Computed values

Compound & Space group & Theory & Remark & Result \\
\hline
ZrCrSb & Pnma, No. 62 & DFT (LDA) & doubtful: it includes the strain energy of another functional's geometry & formation energy -0.20 eV per atom \\
Na$_{2}$CdGeS$_{4}$ & Pmn2$_{1}$, No. 31 & PET-MAD-S 1.6 (machine-learned potential) & - & lowest optical-branch frequency at the BZ center (negative for an imaginary mode) 31.00 cm-1 \\
Fe$_{6}$InGa$_{3}$Al$_{2}$ & Cm, No. 8 & PBEsol+SOC & - & calculated band gap 0.00 eV \\
Si$_{2}$CGe & Pmc2$_{1}$, No. 26 & AM05 & - & density of electronic states g(E) within roughly 0.2 eV on either side of the Fermi level 0.090 states/eV per atom \\